Compound; Space group; Theory; Result
Sr2CP2Cl2; C2/m; PET-OMat-S+D3(BJ) (machine-learned potential); "shear modulus (Hill average) 7.68 GPa; Young's modulus (Hill average) 21.39 GPa; Poisson's ratio (Hill average) 0.393; longitudinal speed of sound in a polycrystal 3.898 km/s; transverse speed of sound in a polycrystal 1.637 km/s; elastic Debye temperature 184.8 K"
CuPt-ordered InGaAs2; R3m; LDA; "shear modulus (Hill average) 33.83 GPa; Young's modulus (Hill average) 86.64 GPa; elastic constant C11 114.4 GPa; elastic constant C12 43.39 GPa; elastic constant C13 36.62 GPa; elastic constant C33 129.9 GPa"
TiNbGe4; F222; PET-MAD-S 1.6 (machine-learned potential); "shear modulus (Hill average) 91.47 GPa; Young's modulus (Hill average) 219.4 GPa; Poisson's ratio (Hill average) 0.200; longitudinal speed of sound in a polycrystal 5.704 km/s; transverse speed of sound in a polycrystal 3.495 km/s; elastic Debye temperature 456.4 K"
Ba2TiPbO6; P4/mmm; PBE; "shear modulus (Hill average) 77.94 GPa; Young's modulus (Hill average) 192.9 GPa; elastic constant C11 230.6 GPa; elastic constant C12 72.78 GPa; elastic constant C13 68.06 GPa; elastic constant C33 222.6 GPa"
InGaAlN3; P3m1; SevenNet-0 (machine-learned potential); "shear modulus (Hill average) 75.28 GPa; Young's modulus (Hill average) 195.7 GPa; elastic constant C11 281.1 GPa; elastic constant C12 109.2 GPa; elastic constant C13 89.27 GPa; elastic constant C33 329.2 GPa"
pyrite platinum diphosphide; -; PBEsol; "shear modulus (Hill average) 125.0 GPa; Young's modulus (Hill average) 309.5 GPa; elastic constant C11 430.5 GPa; elastic constant C12 79.75 GPa; elastic constant C44 99.43 GPa"
GeSSe; P3m1; PBE+D3; "shear modulus (Hill average) 21.81 GPa; Young's modulus (Hill average) 54.70 GPa; elastic constant C11 130.5 GPa; elastic constant C12 36.96 GPa; elastic constant C13 13.85 GPa; elastic constant C33 30.70 GPa"
tantalum phosphide (TaP); I4_1md; r2SCAN+SOC; "shear modulus (Hill average) 125.1 GPa; Young's modulus (Hill average) 313.8 GPa; elastic constant C11 372.7 GPa; elastic constant C12 166.6 GPa; elastic constant C13 136.4 GPa; elastic constant C33 307.6 GPa"